First-principles data

amorphous SiO₂ with 4.1 Si-CH₃ groups/nm², surface C atom (bonded to 3 H, and to C of the adsorbate; 1.2 Å below the adsorbate-free surface's top heavy atom) beside reacted tBuCOOH (turned into C6H13O2 (with CH3 from the slab, on Si)), coverage 0.69 per nm² by r²SCAN ΔSCF on r²SCAN+rVV10 geometries (remark: its lab check passed, but had no case like this; one small patch, and a learned potential made the glass; other products may be lower) -> core-level C 1s binding energy (from the vacuum level of the adsorbate-free surface, calibrated to one measured line) 289.40 eV